Calculated properties

clean (110) surface of RuAl, I atom (in I3Ti; bonded to Ti, and to 2 Ru of the surface; one of 2 alike) of reacted TiI4 (split into I3Ti (on Al and Ru) and I (on Al and Ru)), coverage 1.00 per nm² by RPBE ΔSCF on r2SCAN+rVV10 geometries (remark: its lab check passed, but had no case like this; other products may be lower) → BE(I 3d5/2) relative to the Fermi edge with single-line experimental calibration 619.82 eV
adsorbate-free Si(001)-(2×1), reaction AsH3(g) → AsH2* + H* (dissociative adsorption; AsH2 goes to the Si atom and H to the C atom) at the two atoms of one dimer (bare Si and bare C), 2.36 nm² cell by rev-vdW-DF2//r2SCAN+rVV10 (remark: r2SCAN+rVV10 missed its lab check on barriers) → activation energy from the adsorbed state 0.55 eV, TS energy vs. separated reactants -0.01 eV, activation energy for the back reaction 2.39 eV
a-InGaZnO$_{4}$ (low density, 5.53 g/cc), O atom (bonded to 2 In and 1 Ga at 1.88 to 2.09 Å), defect-free, quenched sample 6 by LAK on r2SCAN geometries (remark: such values missed their lab check; a learned potential made the glass) → C_Q(¹⁷O) 4.72 MHz
the gas-phase dissociative electron attachment e⁻ + HfCp2(OMe) → HfCp2 + OCH3⁻ by r2SCAN-D4//ωB97X-D3(BJ) (remark: not checked against measurements; a ground state's spin is unsure) → thermodynamic threshold (T = 0 K) 3.48 eV